Calculated properties

Q: What does SG4 give for Te replacing Se (Te(Se)) (site 2 of 2) in La₆IrP₂Se₃ (P1̄, #2) (1 in every 9 substituted)?
A: The substitutional energy is 1.0 eV.

Q: What does HSE06 hybrid DFT give for the Au₂Sn (110) surface (I4/mmm, #139) (13.1 Å thick film)?
A: The WF is 4.6 eV.

Task: estimate the r2SCAN meta-GGA result for the (100) surface of TaNb4Ge3 (I4/mcm) (10.1 Å film).
Answer: average nearest-neighbor distance ⟨d_NN⟩ 2.638 Å, geometric slab thickness excluding atomic radii 9.186 Å and minimum distance between any two atoms 2.580 Å

Task: estimate the MACE-MPA-0 (machine-learned potential) result for Ca replacing Nb (Ca(Nb)) in A15 Nb₃Pt (Pm3̄n, #223) (1 in every 24 substituted).
Answer: substitutional energy 2.1 eV

Task: estimate the DFT (PBEsol) result for ZrTa7C4 (P3m1).
Answer: compression modulus 249 GPa

Task: estimate the RS-DDH result for Ag replacing Pb (Ag(Pb)) in alpha-PbO (P4/nmm, #129) (x_Ag = 12.5%) (remark: doubtful).
Answer: calculated width of the largest electronic gap close to E_F 1.596 eV
Experimentally, undoped PbO (litharge (α, tetragonal), P4/nmm) has a band gap of 1.9 eV.

Q: What does DFT (PBEsol) give for RhPd₂In₆ (P3̄m1, #164) (remark: without LO-TO splitting)?
A: The ω_max(Γ) is 181 cm^-1.

Task: estimate the SG4 result for Bi₂WO₆ (C2/m, #12) (remark: doubtful).
Answer: electron effective mass m* 2.70 mₑ

Task: estimate the DFT (PBEsol) result for Ca replacing Hg (Ca(Hg)) in HgTe (P3₂21, #154) (x_Ca = 16.7%).
Answer: calculated width of the largest electronic gap close to E_F 0.371 eV and calculated HOMO-LUMO gap 0.371 eV
Experimentally, undoped HgTe (F-43m) has a band gap of 0.0 eV (300 K).

Task: estimate the r2SCAN meta-GGA result for the Pb₃Sn₂SSe₄ (100) surface (I4/mmm, #139) (6.4 Å thick film).
Answer: average nearest-neighbor distance ⟨d_NN⟩ 2.795 Å, geometric slab thickness excluding atomic radii 4.226 Å and minimum distance between any two atoms 2.638 Å

Q: What does r2SCAN meta-GGA give for a neutral Ga-on-Ca antisite defect (Ga(Ca)) in Ca₂PtZn₃Ga₄ (P4̄m2, #115) (30-site supercell)?
A: The average displacement of first-nearest-neighbor atoms away from the defect site is 0.008 Å and the maximum atomic displacement in the host lattice is 0.163 Å.

Task: estimate the r2SCAN meta-GGA result for ordered Na₀.₅Li₀.₅O (P6̄m2, #187).
Answer: V/N 11 Å^3/atom

Q: What does DD-r2SCANH give for Fe replacing Si (Fe(Si)) in Cu₂HgSiS₂Se₂ (Fmm2, #42) (1 in every 4 substituted)?
A: The calculated width of the largest electronic gap close to E_F is 0.508 eV, the calculated HOMO-LUMO gap is 0.000 eV, the total spin moment per cell is 4 Bohr magnetons and the maximum atom-resolved spin moment is 3.645 Bohr magnetons.

Task: estimate the r2SCAN meta-GGA result for the Mg₄In₃ (001) surface (Immm, #71) (11.1 Å thick film).
Answer: average nearest-neighbor distance ⟨d_NN⟩ 3.090 Å, geometric slab thickness excluding atomic radii 9.338 Å and minimum distance between any two atoms 3.067 Å

Task: estimate the HSE12+SOC result for a 2D slab of CaMgSbI (R3̄m, #166) (layer count 1).
Answer: CBM depth below vacuum 3.4 eV

Task: estimate the HSE06 hybrid DFT result for the neutral As vacancy (V(As)) in CsNa₂As (Pmmn, #59) (32-site supercell) (remark: doubtful: the moment doesn't fit the electron count, so bands are partly filled on this k-mesh).
Answer: calculated width of the largest electronic gap close to E_F 0.473 eV, calculated HOMO-LUMO gap 0.000 eV, total spin moment per cell 0.753 Bohr magnetons and maximum atom-resolved spin moment 0.039 Bohr magnetons

Q: What does SevenNet-l3i5 (machine-learned potential) give for Nb₂MoCo (P4/mmm, #123)?
A: The lowest ω_opt(Γ) (< 0 if imaginary) is 50.65 cm^-1.

Q: What does MACE-MPA-0 (machine-learned potential) give for Ti3Ru3Ir2PtSn3 (Imm2)?
A: The shear modulus (VRH average) is 86.54 GPa, the E_Hill is 229.1 GPa, the highest zone-center phonon frequency of the computed cell is 252.1 cm^-1, the mixing energy relative to TiRuIrSn and TiRuPtSn in the I4̄m2 structure is -4.201 meV atom⁻¹, the Poisson's ratio (Hill) is 0.324 and the v_L (polycrystal) is 5.231 km s⁻¹.

Q: What does HSE06 hybrid DFT give for the LaAu₂GaSn (100) surface (P4/nmm, #129) (9.1 Å thick film)?
A: The average DOS within approximately ±0.2 eV of the Fermi level is 0.467 states/eV per atom.

Q: What does r2SCAN meta-GGA give for Te substituting for S (next to 6 Mg) in MgPbSSe (P-6m2) (1 in 8)?
A: The lattice parameter along the a axis is 3.998 Å, the lattice parameter c is 13.97 Å, the average bond length at the dopant site (6 nearest neighbors) is 2.900 Å and the per-atom volume change ΔV/V_0 is 2.603 %.

Q: What does r2SCAN+D3(BJ)-ATM give for the MgLa₂Al (110) surface (P4/mmm, #123) (5.3 Å thick film)?
A: The surface formation energy is 0.9 J/m².

Q: What does OFR2 give for a neutral Ag-on-Pd antisite in Mg4RhPd2Ag (R-3m) (32-atom cell)?
A: The average DOS within approximately ±0.4 eV of the Fermi level is 0.401 states/eV per atom.

Q: What does MACE-MPA-0 (machine-learned potential) give for NbMoW₂ (Imm2, #44)?
A: The speed of sound (shear waves, polycrystal) is 2.909 km s⁻¹ and the Debye characteristic temperature from elastic data is 382.4 K.

Task: estimate the HISS result for the SrAg₂Te₂ (100) surface (I4/mmm, #139) (4.2 Å thick film).
Answer: ionization energy 4.4 eV

Task: estimate the HSE06 hybrid DFT result for Ti2SnO6 (P-31m).
Answer: V/N 11 Å^3/atom

Q: What does MACE-MPA-0 (machine-learned potential) give for Mg2AgAlS4 (I-42m)?
A: The compression modulus is 58 GPa.

Q: What does DFT (PBEsol) give for a neutral Al vacancy (next to 6 Al, 2 Ni and 4 Ti) in Ti4NiAl7 (Immm) (36-atom cell, from the pure elements)?
A: The formation energy is 2.7 eV.

Task: estimate the HSE06 hybrid DFT result for the LaScGa₂ (110) surface (Fm3̄m, #225) (5.0 Å thick film).
Answer: WF 2.9 eV

Q: What does r2SCAN meta-GGA give for a neutral Zr-on-Al antisite defect (Zr(Al)) in Zr₂TiAl₃ (P6₃/mmc, #194) (vs. pure elements, 36 atoms/cell)?
A: The formation energy is 1.5 eV.

Q: What does DFT (PBEsol) give for the Zr₂MoGe₆ (001) surface (C222, #21) (13.7 Å thick film)?
A: The surface formation energy is 1.6 J/m².

Q: What does r2SCAN meta-GGA give for LaScPd6 (P4/mmm)?
A: The average DOS within approximately ±0.4 eV of the Fermi level is 0.407 states/eV per atom.

Task: estimate the OFR2 result for CuBSe₂ (C2/m, #12).
Answer: average DOS within approximately ±0.4 eV of the Fermi level 0.208 states/eV per atom